{"compound": "Sc2Au3In", "space_group": "P-3m1", "system": "neutral Sc vacancy (next to 8 Au and 6 In), 36-atom cell", "method": "DFT-PBEsol", "N(E) within ~0.4 eV of E_F [states/eV per atom]": 0.515}
{"compound": "Ag₅Cu₂", "space_group": "C2/m, #12", "system": "neutral Ag-on-Cu antisite, supercell size: 35 atoms", "method": "HSE12s", "N(E) within ~0.4 eV of E_F [states/eV per atom]": 0.237}
{"compound": "Mg2InBi", "space_group": "P4/mmm", "system": "P substituting for Bi, 1 in 8", "method": "DFT-PBEsol", "N(E) within ~0.4 eV of E_F [states/eV per atom]": 0.390}
{"compound": "Ba2Mg2Ga", "space_group": "P-1", "system": "Cd substituting for Ga, 1 in 6", "method": "r2SCAN+SOC", "N(E) within ~0.4 eV of E_F [states/eV per atom]": 0.660}
{"compound": "HfZrCGe", "space_group": "P-6m2, #187", "system": "neutral Ge vacancy (next to 6 Zr), supercell size: 32 atoms", "method": "hybrid DFT (HSE06)", "N(E) within ~0.4 eV of E_F [states/eV per atom]": 0.344}
{"compound": "Cr₂₃C₆", "space_group": "Fm-3m, #225", "system": "Re incorporated on the Cr sublattice (12-fold site), 1 in every 23 substituted", "method": "DFT (r2SCAN)", "N(E) within ~0.4 eV of E_F [states/eV per atom]": 0.784}
{"compound": "V₂AlC MAX phase", "system": "Ti incorporated on the vanadium sublattice, 1 in every 16 substituted", "method": "hybrid DFT (HSE06)", "N(E) within ~0.4 eV of E_F [states/eV per atom]": 0.385}
{"compound": "HgGeSe", "space_group": "P3m1, #156", "system": "Cd incorporated on the Hg sublattice, 1 in every 9 substituted", "method": "DFT-PBEsol", "N(E) within ~0.4 eV of E_F [states/eV per atom]": 0.227}
{"compound": "Ba₂GeBi₅", "space_group": "I4mm, #107", "system": "neutral Ge-on-Bi antisite (5-fold site), supercell size: 32 atoms", "method": "DFT-PBEsol", "N(E) within ~0.4 eV of E_F [states/eV per atom]": 0.516}
{"compound": "NiCu₃", "space_group": "I4/mmm, #139", "system": "Pd incorporated on the Ni sublattice, 1 in every 8 substituted", "method": "DFT (r2SCAN)", "N(E) within ~0.4 eV of E_F [states/eV per atom]": 0.530}
{"compound": "Ti2WC2", "space_group": "R3m", "system": "Mo substituting for W, 14.3% Mo", "method": "HISS", "N(E) within ~0.4 eV of E_F [states/eV per atom]": 0.178}
{"compound": "La8Bi4SbTe3", "space_group": "R-3m", "system": "neutral Bi vacancy (site 2 of 2), 32-atom cell", "method": "r2SCAN+D4+SOC", "N(E) within ~0.4 eV of E_F [states/eV per atom]": 0.522}
{"compound": "MoP", "space_group": "P3m1", "system": "Pt substituting for Mo, 1 in 18", "method": "optPBE-vdW", "N(E) within ~0.4 eV of E_F [states/eV per atom]": 0.423}
{"compound": "1T-SiTe2", "space_group": "P-3m1", "method": "DFT (LDA)", "N(E) within ~0.4 eV of E_F [states/eV per atom]": 0.461}
{"compound": "Pd₂Au₅Ag", "space_group": "Pbam, #55", "method": "r2SCAN-L", "N(E) within ~0.4 eV of E_F [states/eV per atom]": 0.332}
{"compound": "PtPdCuSn", "space_group": "I-4m2, #119", "system": "Mn incorporated on the Pt sublattice, 1 in every 8 substituted", "method": "DFT-PBEsol", "N(E) within ~0.4 eV of E_F [states/eV per atom]": 0.387, "spin polarization P close to the Fermi level [%]": -5.63, "net spin magnetization integrated over the cell [Bohr magnetons]": 2.443, "largest local spin magnetic moment μ_spin [Bohr magnetons]": 3.134}
{"compound": "ScVF₆", "space_group": "Fm-3m, #225", "method": "LDA+U", "remark": "doubtful: the run may have ended in a false, metastable or unconverged electronic or spin state", "N(E) within ~0.4 eV of E_F [states/eV per atom]": 0.380, "largest local spin magnetic moment μ_spin [Bohr magnetons]": 1.927}
{"compound": "Ba₂WAlO₆", "space_group": "Fm-3m, #225", "system": "Ga incorporated on the Al sublattice, 1 in every 4 substituted", "method": "DFT (LDA)", "N(E) within ~0.4 eV of E_F [states/eV per atom]": 0.456}
{"compound": "Rh₂Al₅", "space_group": "P6₃/mmc, #194", "method": "mBEEF", "N(E) within ~0.4 eV of E_F [states/eV per atom]": 0.170}
{"compound": "Zr₂Ta₂WC₅", "space_group": "C2/m, #12", "system": "O incorporated on the C sublattice (next to 3 Ta and 3 Zr), 1 in every 15 substituted", "method": "DFT-PBEsol", "N(E) within ~0.4 eV of E_F [states/eV per atom]": 0.278}
{"compound": "BaSr₂Ag₃O₆", "space_group": "C2/m, #12", "method": "DFT (LDA)", "N(E) within ~0.4 eV of E_F [states/eV per atom]": 0.194}
{"compound": "SrRuSi₃", "space_group": "I4mm, #107", "system": "neutral Si-on-Ru antisite, supercell size: 25 atoms", "method": "r2SCAN+SOC", "N(E) within ~0.4 eV of E_F [states/eV per atom]": 0.375}
{"compound": "hexagonal ZrO", "system": "B incorporated on the O sublattice, 1 in every 18 substituted", "method": "DFT-PBEsol", "N(E) within ~0.4 eV of E_F [states/eV per atom]": 0.202}
{"compound": "Nb2CoIr", "space_group": "Pmn21", "method": "DFT-PBEsol", "N(E) within ~0.4 eV of E_F [states/eV per atom]": 0.794}